Computed values

diamond cubic Si (Fd-3m), Ga on Si's site next to Sn on Si's site, in its lowest form at each charge / DD-r2SCAN (remark: the pair may not be bound) / acceptor ionization energy (−1/0) 0.22 eV / shift per unit pressure of the (0/-1) defect level measured from the valence band edge, E_T − E_V -2 meV/GPa / pressure coefficient of the (0/-1) transition level relative to the conduction band, as depth below the CBM -15 meV/GPa